First-principles data

Within r²SCAN, ScCrB4 (space group Pbam) is found to have a density of 4.32 g/cm3, a signed distance to the hull of all other phases (positive above) of -56 meV per atom, a cohesive energy of 6.12 eV atom⁻¹ and a DOS at the Fermi level of 0.04 per eV per atom.